cubic V6GeSb (space group #200), Ge-site Si (Si_Ge), on 1 of 4 sublattice sites by HSE06 -> substitution energy -0.4 eV
InGa7Te2Se6 (space group P1), S substituting for Te (next to 1 Ga and 2 In), 1 in 4 by LDA (remark: doubtful: it includes the strain energy of another functional's geometry) -> substitution energy -1.1 eV
orthorhombic Li4CuNBr2 (space group #71), Br-site Te (Te_Br), on 1 of 10 sublattice sites by r2SCAN -> substitution energy 1.6 eV
monoclinic CsPbAs (space group #8), Cs-site K (K_Cs), on 1 of 12 sublattice sites by MACE-MPA-0 (machine-learned potential) -> substitution energy 0.1 eV
tetragonal Mg3BN3 (space group #123), B-site Ga (Ga_B), on 1 of 8 sublattice sites by r2SCAN -> substitution energy 3.4 eV
Zr2TaRh (space group P4/mmm), Sn substituting for Ta, 1 in 8 by BEEF-vdW (remark: doubtful: it includes the strain energy of another functional's geometry) -> substitution energy -0.8 eV
TiPo (space group P63/mmc), Sb substituting for Po, 1 in 18 by PBEsol (remark: doubtful: it relaxed to a cell whose proportions differ from the given one's by over 8%) -> substitution energy -0.6 eV
GeSi7 (space group P-4m2), Bi substituting for Ge, 1 in 4 by PET-MAD-S 1.6 (machine-learned potential) -> substitution energy 1.5 eV
tetragonal Sr2Pt4CuAl3 (space group #115), Al-site In (In_Al) (4-fold site), on 1 of 12 sublattice sites by PBEsol -> substitution energy 0.6 eV
trigonal YPdZn (space group #157), Y-site Sc (Sc_Y), on 1 of 9 sublattice sites by HSE06 -> substitution energy 0.3 eV
orthorhombic Ba2Bi2O7 (space group #74), Ba-site Sr (Sr_Ba) (site 2 of 2), on 1 of 8 sublattice sites by GAM (remark: doubtful: it includes the strain energy of another functional's geometry) -> substitution energy 0.1 eV
orthorhombic SrZnO2 (space group #33), O-site N (N_O) (site 1 of 2), on 1 of 16 sublattice sites by PBEsol (remark: doubtful: it relaxed to a cell whose proportions differ from the given one's by over 8%) -> substitution energy 5.0 eV
rhombohedral Y2Sc3In2N7 (space group #160), Sc-site Zr (Zr_Sc) (site 3 of 3), on 1 of 9 sublattice sites by r²SCAN+SOC (remark: doubtful: it includes the strain energy of another functional's geometry) -> substitution energy 0.2 eV
K2NaAg3C6N6 (space group P-31m), B substituting for C, 1 in 12 by r²SCAN+rVV10 (remark: doubtful: it relaxed to a cell whose proportions differ from the given one's by over 8%) -> substitution energy 2.2 eV
chalcopyrite CuBSe2 (space group I-42d), Sn substituting for Cu, 1 in 8 by PBEsol -> substitution energy 3.1 eV
V4C2Si (space group Cmcm), Ge substituting for Si, 1 in 6 by PBEsol -> substitution energy 0.5 eV
tetragonal Mg2In9Bi (space group #123), Mg-site Cd (Cd_Mg), on 1 of 4 sublattice sites by MACE-MPA-0 (machine-learned potential) -> substitution energy 0.2 eV
B11 TiAu (space group #129), Au-site Rh (Rh_Au), on 1 of 16 sublattice sites by r²SCAN+SOC (remark: doubtful: it includes the strain energy of another functional's geometry) -> substitution energy -0.1 eV
hexagonal Pt2B (space group #194), Pt-site Ti (Ti_Pt), on 1 of 16 sublattice sites by optB88-vdW (remark: doubtful: it includes the strain energy of another functional's geometry) -> substitution energy -1.4 eV
trigonal ordered Hg0.5Zn0.5Te (space group #156), Te-site Cl (Cl_Te) (next to 4 Hg), on 1 of 16 sublattice sites by SevenNet-0 (machine-learned potential) -> substitution energy -0.8 eV
Y4SnPTe2 (space group P2/m), Se substituting for Te (site 1 of 2), 1 in 8 by HSE06 -> substitution energy -0.4 eV
cooperite (PtS), Pt-site Sc (Sc_Pt), on 1 of 16 sublattice sites by SOGGA -> substitution energy -2.2 eV
NbIr4Al5 (space group P4/mmm), Sn substituting for Al (site 3 of 3), 1 in 20 by PET-OMat-S (machine-learned potential) -> substitution energy 2.9 eV
tetragonal Hf3Te2 (space group #139), Hf-site Mg (Mg_Hf) (13-fold site), on 1 of 15 sublattice sites by MACE-MPA-0 (machine-learned potential) (remark: doubtful: it includes the strain energy of another functional's geometry) -> substitution energy 0.9 eV
monoclinic MgAu3Cu (space group #15), Mg-site Pb (Pb_Mg), on 1 of 6 sublattice sites by HSE06 -> substitution energy 1.7 eV
rhombohedral ordered ScSbS1.5Se1.5 (space group #160), S-site Cl (Cl_S) (site 1 of 3), on 1 of 12 sublattice sites by PET-MAD-S 1.6+D3(BJ) (machine-learned potential) -> substitution energy -0.8 eV
trigonal NbMo3Fe8 (space group #156), Fe-site Ni (Ni_Fe) (site 4 of 4), on 1 of 24 sublattice sites by r2SCAN (remark: doubtful) -> substitution energy -0.1 eV
trigonal ordered Hf0.75Zr0.25S1.25Se0.75 (space group #156), Hf-site vanadium (site 2 of 3), on 1 of 9 sublattice sites by MS1 (remark: doubtful: it includes the strain energy of another functional's geometry) -> substitution energy 2.8 eV
orthorhombic Ga6N3P2As (space group #21), P-site Se (Se_P), on 1 of 4 sublattice sites by LDA (remark: doubtful: it includes the strain energy of another functional's geometry) -> substitution energy 0.6 eV
rhombohedral AlB4P3As2 (space group #160), P-site Sb (Sb_P) (site 1 of 3), on 1 of 12 sublattice sites by AM05 (remark: doubtful: it includes the strain energy of another functional's geometry) -> substitution energy 1.6 eV
hexagonal Ba2CuZn (space group #194), Cu-site Cd (Cd_Cu), on 1 of 8 sublattice sites by r2SCAN (remark: doubtful) -> substitution energy -0.2 eV
trigonal In5GaP3Sb3 (space group #156), Sb-site Se (Se_Sb) (site 1 of 3), on 1 of 9 sublattice sites by BLYP+D3 (remark: doubtful: it includes the strain energy of another functional's geometry) -> substitution energy -0.9 eV